Computed values

amorphous SiAlOxNy (Si:Al = 71:29, O:N = 29:71) by r2SCAN+rVV10 (remark: a learned potential made the glass; this method failed its lab check; its conductivities tend to be low) -> Allen-Feldman thermal conductivity (100 K) 0.498 W/(m K), Allen-Feldman thermal conductivity (150 K) 0.800 W/(m K), Allen-Feldman thermal conductivity (200 K) 1.03 W/(m K), Allen-Feldman thermal conductivity (250 K) 1.21 W/(m K), Allen-Feldman thermal conductivity (400 K) 1.51 W/(m K), Allen-Feldman thermal conductivity (500 K) 1.62 W/(m K)
amorphous In54Sn40Si6 oxide by r2SCAN+rVV10 (remark: a learned potential made the glass; this method failed its lab check; its conductivities tend to be low) -> Allen-Feldman thermal conductivity (100 K) 0.432 W/(m K), Allen-Feldman thermal conductivity (150 K) 0.568 W/(m K), Allen-Feldman thermal conductivity (200 K) 0.661 W/(m K), Allen-Feldman thermal conductivity (250 K) 0.725 W/(m K), Allen-Feldman thermal conductivity (400 K) 0.824 W/(m K), Allen-Feldman thermal conductivity (500 K) 0.853 W/(m K)
amorphous P8Se92 by r2SCAN+rVV10 (remark: a learned potential made the glass; this method failed its lab check; its conductivities tend to be low) -> Allen-Feldman thermal conductivity (100 K) 0.123 W/(m K), Allen-Feldman thermal conductivity (150 K) 0.128 W/(m K), Allen-Feldman thermal conductivity (200 K) 0.130 W/(m K), Allen-Feldman thermal conductivity (250 K) 0.131 W/(m K), Allen-Feldman thermal conductivity (400 K) 0.133 W/(m K), Allen-Feldman thermal conductivity (500 K) 0.133 W/(m K)
amorphous SiBOxNy (Si:B = 95:5, O:N = 5:95) by r2SCAN+rVV10 (remark: a learned potential made the glass; this method failed its lab check; its conductivities tend to be low) -> Allen-Feldman thermal conductivity (100 K) 0.506 W/(m K), Allen-Feldman thermal conductivity (150 K) 0.839 W/(m K), Allen-Feldman thermal conductivity (200 K) 1.10 W/(m K), Allen-Feldman thermal conductivity (250 K) 1.30 W/(m K), Allen-Feldman thermal conductivity (400 K) 1.65 W/(m K), Allen-Feldman thermal conductivity (500 K) 1.77 W/(m K)
amorphous Si–C–N–H (45 at.% Si, 18 at.% C, 21 at.% N and 16 at.% H, density 2.093 g/cm³) by r2SCAN+rVV10 (remark: a learned potential made the glass; this method failed its lab check; its conductivities tend to be low) -> Allen-Feldman thermal conductivity (100 K) 0.316 W/(m K), Allen-Feldman thermal conductivity (150 K) 0.473 W/(m K), Allen-Feldman thermal conductivity (200 K) 0.585 W/(m K), Allen-Feldman thermal conductivity (250 K) 0.664 W/(m K), Allen-Feldman thermal conductivity (400 K) 0.797 W/(m K), Allen-Feldman thermal conductivity (500 K) 0.841 W/(m K)
amorphous Ge0.73Ga0.18Ta0.09O1.955 by r2SCAN+rVV10 (remark: a learned potential made the glass; this method failed its lab check; its conductivities tend to be low) -> Allen-Feldman thermal conductivity (600 K) 0.632 W/(m K)
amorphous Zn64Ga36 oxide by r2SCAN+rVV10 (remark: a learned potential made the glass; this method failed its lab check; its conductivities tend to be low) -> Allen-Feldman thermal conductivity (600 K) 0.901 W/(m K)
amorphous As28Ga12Ge11Se49 by r2SCAN+rVV10 (remark: a learned potential made the glass; this method failed its lab check; its conductivities tend to be low) -> Allen-Feldman thermal conductivity (600 K) 0.183 W/(m K)
amorphous Si0.59C0.41 (density 2.500 g/cm³) by r2SCAN+rVV10 (remark: a learned potential made the glass; this method failed its lab check; its conductivities tend to be low) -> Allen-Feldman thermal conductivity (600 K) 1.15 W/(m K)
amorphous Si0.52Al0.28B0.2O1.76 by r2SCAN+rVV10 (remark: a learned potential made the glass; this method failed its lab check; its conductivities tend to be low) -> Allen-Feldman thermal conductivity (600 K) 1.06 W/(m K)
amorphous AlHfOxNy (Al:Hf = 55:45, O:N = 54:46) by r2SCAN+rVV10 (remark: a learned potential made the glass; this method failed its lab check; its conductivities tend to be low) -> Allen-Feldman thermal conductivity (100 K) 0.348 W/(m K), Allen-Feldman thermal conductivity (150 K) 0.516 W/(m K), Allen-Feldman thermal conductivity (200 K) 0.651 W/(m K), Allen-Feldman thermal conductivity (250 K) 0.755 W/(m K), Allen-Feldman thermal conductivity (400 K) 0.936 W/(m K), Allen-Feldman thermal conductivity (500 K) 0.995 W/(m K)
amorphous Hf0.57Ta0.29Zr0.14O2.145 by r2SCAN+rVV10 (remark: a learned potential made the glass; this method failed its lab check; its conductivities tend to be low) -> Allen-Feldman thermal conductivity (600 K) 0.925 W/(m K)
amorphous Ge35S65 by r2SCAN+rVV10 (remark: a learned potential made the glass; this method failed its lab check; its conductivities tend to be low) -> Allen-Feldman thermal conductivity (100 K) 0.180 W/(m K), Allen-Feldman thermal conductivity (150 K) 0.204 W/(m K), Allen-Feldman thermal conductivity (200 K) 0.218 W/(m K), Allen-Feldman thermal conductivity (250 K) 0.227 W/(m K), Allen-Feldman thermal conductivity (400 K) 0.238 W/(m K), Allen-Feldman thermal conductivity (500 K) 0.241 W/(m K)
amorphous Zn0.56Ga0.29Zr0.15O1.295 by r2SCAN+rVV10 (remark: a learned potential made the glass; this method failed its lab check; its conductivities tend to be low) -> Allen-Feldman thermal conductivity (600 K) 0.978 W/(m K)
amorphous Si63Al37 oxynitride with 24% N by r2SCAN+rVV10 (remark: a learned potential made the glass; this method failed its lab check; its conductivities tend to be low) -> Allen-Feldman thermal conductivity (100 K) 0.457 W/(m K), Allen-Feldman thermal conductivity (150 K) 0.688 W/(m K), Allen-Feldman thermal conductivity (200 K) 0.859 W/(m K), Allen-Feldman thermal conductivity (250 K) 0.984 W/(m K), Allen-Feldman thermal conductivity (400 K) 1.21 W/(m K), Allen-Feldman thermal conductivity (500 K) 1.28 W/(m K)
amorphous Ge6Se34Te60 by r2SCAN+rVV10 (remark: a learned potential made the glass; this method failed its lab check; its conductivities tend to be low) -> Allen-Feldman thermal conductivity (600 K) 0.132 W/(m K)
amorphous As12Ge32Se28Te28 by r2SCAN+rVV10 (remark: a learned potential made the glass; this method failed its lab check; its conductivities tend to be low) -> Allen-Feldman thermal conductivity (100 K) 0.131 W/(m K), Allen-Feldman thermal conductivity (150 K) 0.138 W/(m K), Allen-Feldman thermal conductivity (200 K) 0.141 W/(m K), Allen-Feldman thermal conductivity (250 K) 0.142 W/(m K), Allen-Feldman thermal conductivity (400 K) 0.144 W/(m K), Allen-Feldman thermal conductivity (500 K) 0.144 W/(m K)
amorphous Ag24Se76 by r2SCAN+rVV10 (remark: a learned potential made the glass; this method failed its lab check; its conductivities tend to be low) -> Allen-Feldman thermal conductivity (600 K) 0.190 W/(m K)
amorphous Se57Si43 by r2SCAN+rVV10 (remark: a learned potential made the glass; this method failed its lab check; its conductivities tend to be low) -> Allen-Feldman thermal conductivity (100 K) 0.138 W/(m K), Allen-Feldman thermal conductivity (150 K) 0.156 W/(m K), Allen-Feldman thermal conductivity (200 K) 0.167 W/(m K), Allen-Feldman thermal conductivity (250 K) 0.174 W/(m K), Allen-Feldman thermal conductivity (400 K) 0.184 W/(m K), Allen-Feldman thermal conductivity (500 K) 0.187 W/(m K)
amorphous Al56Zr26Hf18 oxide by r2SCAN+rVV10 (remark: a learned potential made the glass; this method failed its lab check; its conductivities tend to be low) -> Allen-Feldman thermal conductivity (100 K) 0.422 W/(m K), Allen-Feldman thermal conductivity (150 K) 0.639 W/(m K), Allen-Feldman thermal conductivity (200 K) 0.808 W/(m K), Allen-Feldman thermal conductivity (250 K) 0.934 W/(m K), Allen-Feldman thermal conductivity (400 K) 1.15 W/(m K), Allen-Feldman thermal conductivity (500 K) 1.21 W/(m K)
amorphous In0.85Ge0.15O1.575 by r2SCAN+rVV10 (remark: a learned potential made the glass; this method failed its lab check; its conductivities tend to be low) -> Allen-Feldman thermal conductivity (100 K) 0.425 W/(m K), Allen-Feldman thermal conductivity (150 K) 0.553 W/(m K), Allen-Feldman thermal conductivity (200 K) 0.640 W/(m K), Allen-Feldman thermal conductivity (250 K) 0.700 W/(m K), Allen-Feldman thermal conductivity (400 K) 0.788 W/(m K), Allen-Feldman thermal conductivity (500 K) 0.814 W/(m K)
amorphous HfAlZrSiOxNy (Hf:Al:Zr:Si = 60:20:14:6, O:N = 51:49) by r2SCAN+rVV10 (remark: a learned potential made the glass; this method failed its lab check; its conductivities tend to be low) -> Allen-Feldman thermal conductivity (600 K) 0.949 W/(m K)
amorphous Nb0.45Hf0.44Ta0.11O2.28 by r2SCAN+rVV10 (remark: a learned potential made the glass; this method failed its lab check; its conductivities tend to be low) -> Allen-Feldman thermal conductivity (100 K) 0.371 W/(m K), Allen-Feldman thermal conductivity (150 K) 0.512 W/(m K), Allen-Feldman thermal conductivity (200 K) 0.620 W/(m K), Allen-Feldman thermal conductivity (250 K) 0.700 W/(m K), Allen-Feldman thermal conductivity (400 K) 0.835 W/(m K), Allen-Feldman thermal conductivity (500 K) 0.879 W/(m K)
amorphous Si–N–H (67 at.% Si, 23 at.% N and 10 at.% H, density 2.348 g/cm³) by r2SCAN+rVV10 (remark: a learned potential made the glass; this method failed its lab check; its conductivities tend to be low) -> Allen-Feldman thermal conductivity (100 K) 0.394 W/(m K), Allen-Feldman thermal conductivity (150 K) 0.542 W/(m K), Allen-Feldman thermal conductivity (200 K) 0.634 W/(m K), Allen-Feldman thermal conductivity (250 K) 0.692 W/(m K), Allen-Feldman thermal conductivity (400 K) 0.776 W/(m K), Allen-Feldman thermal conductivity (500 K) 0.801 W/(m K)